DFT results

Q: What does r2SCAN+rVV10 give for a B(C) center in Zr4CN3 (space group P-1) (1 in 4) (remark: doubtful: it includes the strain energy of another functional's geometry)?
A: The substitution energy E_sub is 0.98 eV.

Task: estimate the MACE-MPA-0+D3(BJ) (machine-learned potential) result for Pb substituting for Sn in Cu2ZnSnSSe3 (space group P1) (1 in 4).
Answer: substitution energy E_sub 0.78 eV

Task: estimate the DFT (r2SCAN) result for an Au(Pd) center (site 2 of 3) in Sr2Pd4CuGe3 (space group C222) (1 in 12).
Answer: substitution energy E_sub 0.58 eV

Q: What does optB88-vdW give for Hf substituting for Lu in LuCuPbSe3 (space group Cmcm) (1 in 6) (remark: doubtful: it includes the strain energy of another functional's geometry)?
A: The substitution energy E_sub is 1.65 eV.

Q: What does DFT (r2SCAN) give for a Sn(Se) center (next to 1 Ti and 2 Zr) in ZrTiSe4 (space group P2/m) (1 in 16) (remark: doubtful: it includes the strain energy of another functional's geometry)?
A: The substitution energy E_sub is 2.82 eV.

Task: estimate the r2SCAN+SOC result for In substituting for Nb in Cs2RbNbOF5 (space group I4mm) (1 in 4) (remark: doubtful: a missing or small moment may come from starting with too little spin, or none).
Answer: substitution energy E_sub 1.13 eV

Q: What does MACE-MPA-0 (machine-learned potential) give for Au substituting for Ni in ZrNi4In (space group F-43m) (1 in 16)?
A: The substitution energy E_sub is 0.39 eV.

Q: What does MACE-MPA-0 (machine-learned potential) give for Zr substituting for Ca (4-fold site) in Ca5Pd2 (space group P-1) (1 in 20)?
A: The substitution energy E_sub is 0.83 eV.

Task: estimate the hybrid DFT (HSE06) result for a Zn(Cu) center in stannite Cu2CdGeSe4 (space group I-42m) (1 in 8) (remark: doubtful: it includes the strain energy of another functional's geometry).
Answer: substitution energy E_sub 0.32 eV

Task: estimate the PET-MAD-S 1.6 (machine-learned potential) result for a Ge(In) center in Au2InAl3 (space group P-4m2) (1 in 4).
Answer: substitution energy E_sub 0.33 eV

Task: estimate the TM result for a Pt(Ni) center in NbNi3Se4 (space group P-43m) (1 in 12) (remark: doubtful: it includes the strain energy of another functional's geometry).
Answer: substitution energy E_sub 0.39 eV

Q: What does SevenNet-l3i5 (machine-learned potential) give for a Hf(Zr) center in Mg3Zr2 (space group R-3m) (1 in 14)?
A: The substitution energy E_sub is 0.01 eV.